Q: What does r2SCAN+rVV10 give for cubic vacancy-ordered double perovskite Rb2SnI6?
A: The bulk modulus is 15 GPa.

Q: What does r2SCAN+rVV10 give for monoclinic K2ReI4Cl2 in C2/m, #12?
A: The m_e* along b is 3.1 m0 and the electron effective mass along c is 4.3 m0.

Task: estimate the r²SCAN result for rhombohedral YTi2Rh4Al in R-3m, #166.
Answer: shortest Rh–Al bond length 2.49 Å, shortest Ti–Rh bond length 2.61 Å and shortest Y–Rh bond length 2.89 Å

Task: estimate the r²SCAN result for monoclinic Y2AuGa in P21/m, #11.
Answer: occupation n_4d per Y atom 1.9, E_F-referenced center of mass of the occupied Y 4d partial DOS -2.18 eV, occupation n_5d per Au atom 9.5, E_F-referenced center of mass of the occupied Au 5d partial DOS -5.21 eV, occupation n_4s per Ga atom 1.3 and E_F-referenced center of mass of the occupied Ga 4s partial DOS -6.20 eV

Task: estimate the r²SCAN result for tetragonal ordered Hf0.5Zr0.5NiCuIn in P-4m2, #115.
Answer: V_zz at the Hf nucleus 1.28 ×10²¹ V/m², asymmetry parameter η of the Hf EFG tensor 0.00, magnitude of e²qQ/h at the Hf site 105 MHz, maximum hafnium nuclear quadrupole resonance (NQR) frequency 22.4 MHz, V_zz at the Zr nucleus -0.35 ×10²¹ V/m² and asymmetry parameter η of the Zr EFG tensor 0.00

Task: estimate the r2SCAN+U result for rhombohedral Ba6Ni5O15 in R32, #155.
Answer: slope of E_g versus pressure -0.1 meV/GPa, calculated band gap volume deformation potential 0.01 eV, calculated slope of the minimum direct gap vs. ln(V/V_0) 0.23 eV, fractional change in magnetic moment per fractional change in volume 0.25 and K 108 GPa

Q: What does r²SCAN give for orthorhombic Sr3Au3Zn8 in Immm, #71?
A: The bare Drude plasma energy is 4.66 eV, the minimum Drude plasma frequency over polarization directions is 4.26 eV, the lowest plasmon energy is 10.22 eV, the −ε_1/ε_2 at 633 nm is 0.74, the absorptance averaged over the solar spectrum in the opaque limit is 29 % and the luminous transmittance of a 10 nm thick film is 29 %.

Task: estimate the r²SCAN result for MnRhSb in F-43m.
Answer: electronic density of states at the Fermi level N(E_F) 0.58 per eV per atom

Q: What does r2SCAN+U give for rhombohedral Ba6Mn5O15 in R32, #155?
A: The shortest Mn–O bond length is 1.84 Å and the shortest Ba–O bond length is 2.61 Å.

Q: What does r²SCAN give for Mg6CuIn3 in P21/m?
A: The occupation n_3d per Cu atom is 9.8, the E_F-referenced center of mass of the occupied Cu 3d partial DOS is -3.36 eV, the occupation n_5s per In atom is 1.5, the E_F-referenced center of mass of the occupied In 5s partial DOS is -5.56 eV, the occupation n_5p per In atom is 3.1 and the E_F-referenced center of mass of the occupied In 5p partial DOS is -2.65 eV.

Task: estimate the r²SCAN result for trigonal Y2Cu6Ga in P-3m1, #164.
Answer: heat of formation -0.25 eV atom⁻¹

Q: What does r²SCAN give for tetragonal Y5Ir2Ga in I4/mcm, #140?
A: The yttrium 4d density of states at the Fermi energy per eV per yttrium atom is 0.91, the iridium 5d density of states at the Fermi energy per eV per iridium atom is 0.33, the gallium 4s density of states at the Fermi energy per eV per gallium atom is 0.015 and the gallium 4p density of states at the Fermi energy per eV per gallium atom is 0.69.

Q: What does r²SCAN give for tetragonal Mg5Rh2Ir in I4/mmm, #139?
A: The average volume per atom is 15.7 Å3/atom.

Task: estimate the HSE result for orthorhombic AuInSnSe3 in Cmcm, #63.
Answer: calculated band gap E_g 0.68 eV

Task: estimate the r²SCAN result for rhombohedral AcSc(BO3)2 in R-3, #148.
Answer: E_g (r2SCAN, no SOC) 5.46 eV

Q: What does r²SCAN give for cubic TiNi10B3 in Fm-3m, #225?
A: The average net Bader charge per Ti atom is 1.52 e, the average net Bader charge per Ni atom is -0.06 e and the average net Bader charge per B atom is -0.31 e.

Task: estimate the r2SCAN with spin–orbit coupling result for LaVSi3 in P63/mmc.
Answer: V orbital moment for magnetization along the c axis -0.011 Bohr magnetons and orbital moment of V for a-axis magnetisation -0.017 Bohr magnetons

Q: What does r2SCAN shifted to the HSE06 gap give for monoclinic NaLi2Rh3O6 in C2/m, #12?
A: The principal index of refraction at λ = 589 nm with vibration direction 37° from c is 2.22, the real part of the refractive index for E ∥ b at 589 nm is 2.58 and the n (λ = 589 nm, E at 48° to a) is 2.58.

Q: What does r²SCAN give for tetragonal CrFe3Ni12 in P4/mmm, #123?
A: The shortest Fe–Ni bond length is 2.46 Å, the Ni–Ni nearest-neighbor distance is 2.48 Å and the shortest Cr–Ni bond length is 2.49 Å.

Task: estimate the r2SCAN+rVV10 result for rhombohedral NbHTeSe in R3m, #160.
Answer: shortest Nb–H bond length 2.03 Å, shortest Nb–Se bond length 2.65 Å and shortest H–Te bond length 2.77 Å

Q: What does r2SCAN+rVV10 give for monoclinic CsCu2TcBr8 in C2/m, #12?
A: The heat of formation is -0.72 eV atom⁻¹.

Task: estimate the r²SCAN result for monoclinic Ca3IrO6 in P21/c, #14.
Answer: elastic stiffness constant C44 65.1 GPa, elastic stiffness constant C55 48.9 GPa, elastic stiffness constant C66 74.5 GPa, elastic stiffness constant C15 -1.7 GPa, elastic stiffness constant C25 15.1 GPa and elastic stiffness constant C35 -15.1 GPa

Task: estimate the r²SCAN result for tetragonal Sc4Mg3Rh in P4/mmm, #123.
Answer: ρλ figure of merit along the worst transport axis 16.0 ×10⁻¹⁶ Ω m²

Task: estimate the r²SCAN result for TlHCO2 in Pnna.
Answer: m_e* 0.66 m0